GeV2F12 [R-3] by r2SCAN+U+rVV10 (remark: the magnetic order is undecided) => max. atomic moment 0.73 μ_B, magnetization 0.13 T, energy advantage of parallel spin alignment over the best alternative arrangement 0.0 meV per magnetic atom
AuCu3-type YPd3(100) surface by r²SCAN => specific surface energy 1.68 J m⁻²